Within r2SCAN+SOC, the MoPt₄ (110) surface in I4/mmm, no. 139 (3.9 Å thick layer) is found to have a surface energy of 2.32 J/m².

The (001) surface of AgCu in Cmmm (4.1 Å film) was studied in LDA (remark: doubtful: it includes the strain energy of another functional's geometry), where its surface energy equals 1.91 J/m².

Within PET-OMat-S (machine-learned potential), the AgSr₈ (001) surface in I4/mmm, no. 139 (6.6 Å thick layer) is found to have a surface energy of 0.30 J/m².

Within PBEsol, the (010) surface of Ca2SiS4 in Fddd (11.9 Å film) is found to have a surface energy of 0.67 J/m².

Within MACE-MPA-0 (machine-learned potential), the AsBaCu (110) surface in I4₁md, no. 109 (9.4 Å thick layer) is found to have a surface energy of 0.55 J/m².

Within SG4, the AsCuOTh (100) surface in P4/nmm, no. 129 (7.9 Å thick layer) is found to have a surface energy of 1.45 J/m².

Within r2SCAN, the (11-20) surface of Sc4Ir3Ag in R-3m (6.8 Å film) is found to have a surface energy of 1.63 J/m².

the N₅Nb₃Ti₂ (001) surface in C2/m, no. 12 (14.5 Å thick layer) was studied in r2SCAN, where its surface energy equals 1.94 J/m².

the BaMnP₂Se₈ (101̄0) surface in P3̄, no. 147 (10.5 Å thick layer) was studied in r2SCAN+rVV10 (remark: doubtful: it includes the strain energy of another functional's geometry), where its surface energy equals 0.26 J/m².

the MoSiZr (001) surface in Pnma, no. 62 (12.3 Å thick layer) was studied in HSE03 (remark: doubtful: it includes the strain energy of another functional's geometry), where its surface energy equals 2.63 J/m².

the Ag₂Au₇In₂ (110) surface in C2/m, no. 12 (12.4 Å thick layer) was studied in HSE06 (remark: doubtful: it includes the strain energy of another functional's geometry), where its surface energy equals 0.82 J/m².

Within r2SCAN, the CuGaNiRh (110) surface in F4̄3m, no. 216 (6.1 Å thick layer) is found to have a surface energy of 1.89 J/m².